ScTiC₂ (011̄2) surface (R3̄m, No. 166); r2SCAN (remark: on the ScTi side of (01−12), N next to Sc and Ti, H to Ti, at a higher saddle than the lowest, with the bond at 1.30 Å); r²SCAN transition state energy for dissociative chemisorption of NH₃ -0.8 eV